First-principles data

r2SCAN + T-matrix and Boltzmann transport gives a sodium substitutional on gallium (Na_Ga) in zinc-blende GaSb (charge state -2, off-site Na (interstitial–vacancy-like), free-carrier scattering neglected, defect concentration 1×10²⁰ cm⁻³, 300 K, RTA) (remark: this method missed its lab check on dopants that give free carriers; the defect's scattering is probably a little low) a phonon frequency f_50 at 50% of the accumulated κ_ph of 0.81 THz and a phonon MFP at 50% thermal conductivity accumulation of 370 nm.

r2SCAN + T-matrix and Boltzmann transport gives interstitial P in β-Ga2O3 (space group C2/m) (charge +5, no free-carrier scattering, 1e20 defects/cm³, 300 K, relaxation-time approximation) (remark: this method missed its lab check on dopants that give free carriers; the defect's scattering is probably a little low; rough, as a distortion around the defect is nearly unstable) a phonon frequency f_50 at 50% of the accumulated κ_ph of 2.1 THz and a phonon MFP at 50% thermal conductivity accumulation of 26 nm.

PBEsol (partly with r2SCAN force constants) + T-matrix and Boltzmann transport predicts that a vanadium substitutional on indium in zinc-blende AsIn (neutral defect with 2 unpaired electrons, concentration 1 × 10²⁰ cm⁻³, T = 300 K, RTA) (remark: the same calculation in r2SCAN missed its lab check; leaves out scattering by the defect's spin or reorientation; the host's gap nearly or wholly closes in this functional) has a phonon frequency f_50 at 50% of the accumulated κ_ph of 0.93 THz and a phonon MFP at 50% thermal conductivity accumulation of 340 nm.

PBEsol (partly with r2SCAN force constants) + T-matrix and Boltzmann transport predicts that a nickel substitutional on aluminum (Ni_Al) in zinc-blende AlAs (neutral defect with 3 unpaired electrons, concentration 1 × 10²⁰ cm⁻³, T = 300 K, RTA) (remark: the same calculation in r2SCAN missed its lab check; leaves out scattering by the defect's spin or reorientation) has a phonon frequency f_50 at 50% of the accumulated κ_ph of 1.7 THz and a phonon MFP at 50% thermal conductivity accumulation of 370 nm.

HSE06 (partly with r2SCAN force constants) + T-matrix and Boltzmann transport gives a sodium substitutional on silicon (Na_Si) in zinc-blende Ge0.5Si0.5 (space group F-43m) (ordered model, q = 0, 1 unpaired electron(s), 1×10²⁰ cm⁻³ defects, T = 300 K, RTA) (remark: the same calculation in r2SCAN missed its lab check; leaves out scattering by the defect's spin or reorientation; may not be converged in the phonon mesh; the change in the bonds probably reaches beyond the atoms calculated; rough, as its spin state depends on the k-points; the real, disordered material conducts heat much less well; rough, as an atom is too loosely held to be harmonic) a phonon frequency f_50 at 50% of the accumulated κ_ph of 2.0 THz and a phonon MFP at 50% thermal conductivity accumulation of 140 nm.

r2SCAN + T-matrix and Boltzmann transport gives a gold substitutional on indium (Au_In) in GaInO4Zn (space group R3m) (ordered structure, neutral defects at 1 × 10²⁰ cm⁻³, 300 K, RTA) (remark: this method missed its lab check; the real, disordered material conducts heat much less well) a phonon frequency f_50 at 50% of the accumulated κ_ph of 1.6 THz and a phonon MFP at 50% thermal conductivity accumulation of 200 nm.

r2SCAN + T-matrix and Boltzmann transport predicts that a barium substitutional on zinc (Ba_Zn) in zincite (OZn) (neutral defects, 1 × 10²⁰ cm⁻³, 300 K, RTA) (remark: this method missed its lab check; may not be converged in the phonon mesh) has a phonon frequency f_50 at 50% of the accumulated κ_ph of 2.7 THz and a phonon MFP at 50% thermal conductivity accumulation of 35 nm.

PBEsol (partly with r2SCAN force constants) + T-matrix and Boltzmann transport predicts that the phosphorus interstitial (P_i) in MgO (space group Fm-3m) (q = -1, defect density 1×10²⁰ cm⁻³, RTA at 300 K, without phonon-carrier scattering) (remark: the same calculation in r2SCAN missed its lab check on dopants that give free carriers; the defect's scattering is probably a little low) has a phonon frequency f_50 at 50% of the accumulated κ_ph of 5.9 THz and a phonon MFP at 50% thermal conductivity accumulation of 21 nm.